Computed values

formula & space group & case & method & result & experimental value \\
\hline
ZrSe2 & - & sheet & DFT (LDA) & conduction band minimum below the vacuum level 5.40 eV & - \\
YScN₂ & P4/mmm & shear strain of +1.8% between the [001] and [110] directions & DFT-PBEsol & E(ε) − E(0) 1.818 meV/atom; stress in shear 2.538 GPa & - \\
BaNiSe₂ & R3̄m & under biaxial strain of +2% in the (0001) plane & DFT-PBEsol & ε_⊥ (normal to the (0001) plane) -2.060 % & - \\
ordered CdS₀.₅Se₀.₅ & I2₁2₁2₁ & under biaxial strain of +1% in the (001) plane & PET-OMat-S (machine-learned potential) & volume 28.1 A^3/atom & - \\
Pd₃NiGe₂Si₂ & Pm & - & MACE-MPA-0 (machine-learned potential) & formation enthalpy -0.45 eV per atom & - \\
ordered CdSe₀.₇₅S₀.₂₅ & P4̄3m & under biaxial strain of +0.5% in the (001) plane & HSE06@PBE & calculated direct band gap 1.360 eV & - \\
MgTiO₃ & R3̄ & lattice parameters set to MgSiO₃ values & DFT (LDA) & calculated band gap 3.69 eV & unstrained MgTiO3 (R-3): band gap = 3.7 eV (298 K) \\
Hf₆CN₅ & C2/m & - & PET-OMAD-S (machine-learned potential) & K_0 262 GPa & - \\